First-principles data

## HgZn₂Te₃(0 1 0) slab (Cc, no. 9), 19.8 Å thick
r2SCAN results
theoretical energy band gap: 1.29 eV

## ThPbI₆ (P3̄1c, no. 163), Te substituting for I (Te_I), 1 out of 24
r2SCAN results
total magnetization of the cell: 1 μ_B
maximum site-projected spin moment: 0.579 μ_B

## Ru₂RhAl₃ (P4/mmm, no. 123)
r2SCAN results
N(E) within ~0.4 eV of EF: 0.554 states/eV per atom

## Ir₂CuZn (P4mm, no. 99), neutral Zn on the Ir site (Zn_Ir) (next to 4 Cu and 8 Ir), 32-site supercell, all Δμ = 0 relative to the elemental phases
r2SCAN results
formation energy E_f: -0.45 eV

## Mn₃Ga₄(0001) slab (R3̄m, no. 166), 19.5 Å thick
r2SCAN results
remark: doubtful: it includes the strain energy of another functional's geometry
surface energy σ: 1.41 J/m²

## stannite Cu2CdSnSe4 (I-42m), Pt substituting for Cu, 1 in 8
r2SCAN results
lattice parameter a: 5.841 Å
c lattice constant: 11.61 Å
avg. dopant–NN distance (4 neighbors): 2.478 Å
per-atom volume change ΔV/V0: 0.777 %

## CoPtPdNi (I-4m2), neutral Ni-on-Pt antisite, 32-atom cell
r2SCAN results
N(E) within ~0.4 eV of EF: 0.956 states/eV per atom
electron spin polarization in an energy window around EF: -67.54 %
total magnetization of the cell: 29.64 μ_B
maximum site-projected spin moment: 2.135 μ_B

## In₄Al₃Sb₇ (Imm2, no. 44), neutral missing In atom (v_In) (site 1 of 2), 28-site supercell, all Δμ = 0 relative to the elemental phases
r2SCAN+D3(BJ)-ATM results
remark: doubtful
formation energy E_f: 2.99 eV

## Mg₄RhGa (I4/mcm, no. 140), neutral missing Mg atom (v_Mg), 24-site supercell, all Δμ = 0 relative to the elemental phases
mBEEF results
remark: doubtful: it includes the strain energy of another functional's geometry
formation energy E_f: 1.35 eV

## MgTl₂MnF₆ (Fm3̄m, no. 225), S substituting for F (S_F), 1 out of 18
r2SCAN+rVV10 results
remark: doubtful
substitutional energy: 4.47 eV

## La₅ScAs₂S (Cm, no. 8)
r2SCAN results
theoretical energy band gap: 0.00 eV

## WSi₂C₃ (Imm2, no. 44)
PBEsol results
formation enthalpy: 0.27 eV atom⁻¹

## Cu3AsS4 (I-42m)
optB88-vdW results
N(E) within ~0.4 eV of EF: 0.264 states/eV per atom

## VZnGa₂, (100) slab, ~9 Å thick, outermost V replaced by Nb
PBEsol results
WF: 4.45 eV

## CoC₆N₆H₃ (P3̄1m, no. 162), neutral interstitial Li (Liᵢ), 32-site supercell, all Δμ = 0 relative to the elemental phases
r2SCAN results
formation energy E_f: -0.89 eV

## Rb₂RhCo₂S₄ (Fmmm, no. 69)
r2SCAN results
electron effective mass m*: 0.90 m0

## TiV₂Mn (Immm, no. 71)
r2SCAN results
N(E) within ~0.2 eV of EF: 0.997 states/eV per atom
average vF: 2.941 10⁵ m/s
Voigt–Reuss–Hill shear modulus: 46.72 GPa
VRH Young's modulus: 129.6 GPa
isotropic Poisson ratio (VRH): 0.387
polycrystalline P-wave velocity: 6.269 km s⁻¹

## CaTl2Br4 (C2/m)
HSE06 results
theoretical energy band gap: 4.17 eV

## Ba4InO, (001) film, about 9 Å thick (on the ordered crystal's own axes), with Pb for the outermost Ba
r2SCAN results
WF: 2.17 eV

## GeSe2 (I-42d), In substituting for Ge, 1 in 16
r2SCAN+D3(BJ) results
substitutional energy: 0.22 eV

## AgIn(1 0 0) slab (P2₁/m, no. 11), 9.7 Å thick
HSE06 results
remark: doubtful: it includes the strain energy of another functional's geometry
surface energy σ: 0.50 J/m²

## ErTlSe₂ (R3̄m, no. 166)
r2SCAN results
maximum site-projected spin moment: 2.945 μ_B

## Al₈C₃N₄ (R3̄m, no. 166), H substituting for N (H_N) (site 2 of 2), 1 out of 12
r2SCAN results
lattice parameter a: 3.227 Å
c lattice constant: 55.10 Å
per-atom volume change ΔV/V0: 0.783 %

## SrO3 (Aea2)
HSE12 results
theoretical direct gap Eg,dir: 5.152 eV
directional harmonic mean hole mass ⟨1/mh*⟩⁻¹: 2.038 m0

## Sr2CaGa2Ge2 (Immm), (010) surface, 9.2 Å film
optB88-vdW results
WF: 3.39 eV

## YTe₂(1 0 0) slab (P4/nmm, no. 129), 19.7 Å thick
WC results
WF: 5.24 eV

## monoclinic Ga₂S₃, Ta substituting for Ga (Ta_Ga) (site 2 of 2), 1 out of 12
mBEEF results
total magnetization of the cell: 2 μ_B
maximum site-projected spin moment: 1.165 μ_B

## ordered In₀.₁Ga₀.₁Al₀.₈P₀.₈Sb₀.₂ (C2, no. 5)
evGW0@PBEsol results
theoretical energy band gap: 0.93 eV

## ordered Sc₀.₁₂₅Ga₀.₁₂₅Al₀.₇₅N (Pm, no. 6), neutral Ga on the Al site (Ga_Al) (site 2 of 6), 32-site supercell, all Δμ = 0 relative to the elemental phases
MS1 results
remark: doubtful: it includes the strain energy of another functional's geometry
formation energy E_f: 2.04 eV

## ZrFe4Al8 (I4/mmm), neutral Fe-on-Al antisite (12-fold site), 26-atom cell
PBEsol+DMFT results
max. long-lived d moment (PM state): 1.503 μ_B
max. d-shell μ_inst: 2.154 μ_B

## Li₄NCl (C2/m, no. 12), Pb substituting for Li (Pb_Li) (6-fold site), (101̄0) biaxial strain ε∥ = -1.5% (ordered-cell indexing), 1 of 16 sublattice sites
HSE06@PBE results
theoretical gap between the highest occupied and lowest unoccupied levels: 0.843 eV
total magnetization of the cell: 1 μ_B
maximum site-projected spin moment: 0.116 μ_B

## Ga3Al4P6Sb (R3m)
HSE06 results
theoretical largest energy gap near the Fermi level: 0.463 eV
theoretical gap between the highest occupied and lowest unoccupied levels: 0.463 eV